First-principles data

Task: estimate the r2SCAN+rVV10 result for ReNaO4 (I41/a, #88).
Answer: D_calc 5.68 g/cm3, signed distance to the hull of all other phases (positive above) -191 meV atom⁻¹ and cohesive energy 5.42 eV atom⁻¹
In experiments on it, the density is 5.24 g/cm³.

Q: What does r2SCAN meta-GGA give for matlockite-type BaClF (P4/nmm)?
A: The D_calc is 4.53 g/cm3, the signed distance to the hull of all other phases (positive above) is -54 meV atom⁻¹ and the cohesive energy is 5.04 eV atom⁻¹.
In experiments on it, the density is 4.51 g/cm³ (tetragonal, 291 K).

Q: What does r2SCAN+U give for ZrCoAs2O6 (I-42d, #122)?
A: The D_calc is 4.02 g/cm3 and the signed distance to the hull of all other phases (positive above) is 62 meV atom⁻¹.

Q: What does r2SCAN+rVV10 give for GaCuRb2Br6 (I4/m, #87)?
A: The D_calc is 4.65 g/cm3, the signed distance to the hull of all other phases (positive above) is 72 meV atom⁻¹ and the cohesive energy is 2.99 eV atom⁻¹.